First-principles data

Sc3Au2Zn (space group P4/mmm) was studied in SevenNet-l3i5 (machine-learned potential), where its K_0 equals 93 GPa.
Within r²SCAN, LuPo (space group P63/mmc) is found to have a K_0 of 57 GPa.
Fe4CoSn2 (space group R-3m) was studied in MACE-MPA-0 (machine-learned potential), where its K_0 equals 142 GPa.
HfRh (space group P4/mmm) (on the lattice of TiRh) was studied in HSE, where its K_0 equals 356 GPa.
Ir2Ni (space group Cmcm) was studied in MACE-MPA-0 (machine-learned potential), where its K_0 equals 326 GPa.
Mn5Ge (space group R32) was studied in MACE-MPA-0 (machine-learned potential) (remark: not the ground state), where its K_0 equals 146 GPa.
Ag2Co5Cu (space group Cmmm) was studied in EAM (force field), where its K_0 equals 150 GPa.
RbAgC2 (space group P42/mmc) was studied in GGA-PBEsol, where its K_0 equals 26 GPa.
Cd3Zn2Se5 (space group Imm2) was studied in Stillinger-Weber (force field), where its K_0 equals 60 GPa.
Within SevenNet-l3i5 (machine-learned potential), Ca3Ta2O3Te4 (space group P63) is found to have a K_0 of 41 GPa.
Ir5Sn2 (space group P4/mmm) was studied in GGA-PBEsol, where its K_0 equals 214 GPa.
Within SevenNet-l3i5 (machine-learned potential), CoAgCu6 (space group P2/m) is found to have a K_0 of 155 GPa.
Within Stillinger-Weber (force field), Hg6S4SeTe (space group Cm) is found to have a K_0 of 60 GPa.
In2GaP2As (space group Immm) was studied in GGA-PBEsol, where its K_0 equals 83 GPa.
SrMnGa3 (space group Pm-3m) was studied in r²SCAN, where its K_0 equals 58 GPa.
Within r2SCAN+rVV10, SbCl3 (space group P-31m) is found to have a K_0 of 12 GPa.
FeB2 (space group P6/mmm) was studied in SevenNet-0 (machine-learned potential), where its K_0 equals 245 GPa.
ZrTi5Sn2O (space group Cm) was studied in SevenNet-0 (machine-learned potential), where its K_0 equals 116 GPa.
Within GGA-PBEsol, TiW6Al (space group R-3m) is found to have a K_0 of 261 GPa.
Within PET-OMat-S (machine-learned potential), BaLa2Co (space group R-3m) is found to have a K_0 of 18 GPa.
Within r²SCAN, MoRh5 (space group Cmmm) is found to have a K_0 of 283 GPa.
Within MACE-MPA-0 (machine-learned potential), Mg2Zn3S3Te2 (space group R3m) is found to have a K_0 of 48 GPa.
Pd2CuAuZn (space group Cmcm) was studied in GGA-PBEsol, where its K_0 equals 175 GPa.
LiAgScAlS4 (space group I-4) was studied in r²SCAN, where its K_0 equals 51 GPa.
Within GFN1-xTB (tight binding), Ga4PAs3 (space group Amm2) is found to have a K_0 of 60 GPa.
SrB6 (space group Pm-3m) was studied in r2SCAN+D3(BJ), where its K_0 equals 156 GPa.
MnPdNiGa (space group I-4m2) was studied in PET-OMat-S (machine-learned potential), where its K_0 equals 136 GPa.
Within rVV10, Ge6H16O4P2 (space group P-1) is found to have a K_0 of 13 GPa.
Ti2MoGe2 (space group P4/mbm) was studied in r²SCAN, where its K_0 equals 169 GPa.
Within r²SCAN, TiCu2Al5 (space group I4/mmm) is found to have a K_0 of 124 GPa.
Co3Ga (space group Cmcm) was studied in PET-OMat-S (machine-learned potential), where its K_0 equals 175 GPa.
Within PET-OMAD-S+D3(BJ) (machine-learned potential), Bi2Sb2S3 (space group R-3m) is found to have a K_0 of 50 GPa.